Pd2Pt4V [C2/m, no. 12] | rMS-RPBEl | density of states within about 0.2 eV of the Fermi level 0.967 states/eV per atom
CuMo [P4/mmm, no. 123], (110) facet, 7.2 Å thick film | DFT-r2SCAN | work function 4.26 eV